Computed values

SCAN run on Cr₂PI [Pmn2₁] finished: density of states within about 0.2 eV of the Fermi level = 0.549 states/eV per atom, largest spin moment on one atom = 3.528 μB
DFT-PBE run on Hf2NbO6 [P-3m1], -3.6% uniaxial strain along [0001], other dimensions held (remark: doubtful: the average over energy may be far from the value at the Fermi level itself, and can even change the other way) finished: density of states within about 0.2 eV of the Fermi level = 0.700 states/eV per atom
MACE-MPA-0 (machine-learned potential) run on YGaO₃ [R3c] finished: elastic constant C44 = 58.06 GPa
r2SCAN+rVV10 run on HfMo₅CN₅ [P3m1] finished: theoretical band gap = 0.00 eV
DFT-r2SCAN run on Pb2SnTiO6 [P4mm] finished: volume = 13.0 Å³ per atom
DFT-PBEsol run on ordered CuCl₀.₂₅I₀.₇₅ [Cm], at 2 GPa finished: mean electron mass = 0.18 electron masses
DFT-r2SCAN run on orthorhombic copper germanium selenide, biaxially strained by +0.5% in the (001) plane finished: density of states within about 0.2 eV of the Fermi level = 0.133 states/eV per atom
MACE-MPA-0 (machine-learned potential) run on SrSi2 [P-3m1] finished: lowest optical phonon at the zone centre (negative if imaginary) = 158.6 cm⁻¹
MACE-MPA-0 (machine-learned potential) run on Sr2TiNbO6 [P4/mmm], at 4 GPa finished: volume = 12.7 Å³ per atom
DFT-PBE run on VSbO₂Se₂ [Cmmm] finished: largest spin moment on one atom = 0.536 μB
DFT (LDA) run on MgZn4S4Se [R3m], +1.5% uniaxial strain along [1-100] finished: mean electron mass = 0.17 electron masses
DFT (LDA) run on calcium carbide-II (remark: doubtful: it includes the strain energy of another functional's geometry) finished: energy of formation = 0.11 eV per atom [measured: CaC2 (α): formation enthalpy -62.8 kJ/mol (298 K)]
DFT-r2SCAN run on BGaAl₂Sb₄ [Cm] finished: energy of formation = 0.00 eV per atom
DFT (LDA) run on ScGeSe₂I [I-4m2] finished: mean electron mass = 0.20 electron masses
SevenNet-0 (machine-learned potential) run on Pb₂HfSnO₆ [Pmm2] finished: lowest optical phonon at the zone centre (negative if imaginary) = -55.32 cm⁻¹
DFT-HSE06 run on cadmium oxide (CdO), isolated sheet, at the lattice parameters of SnO finished: electron affinity = 4.80 eV